MS-PBEl run on SbTeSe4 [C2/c] finished: theoretical E_gap = 0.00 eV